Simulation summary

Crystal  Space group  Case  Functional  Voronoi atomic spin population ρ [electrons]
4H-SiC  P63mc  vacancy of Si, 4H polytype, charge -1, spin 3/2, on the hexagonal site of Si, about C3v symmetry, nucleus: Si with 4 C at 1.89 Å, 4.66 Å from the atom with the most spin, mean of 3 alike  PBEsol on HSE06 geometries  0.005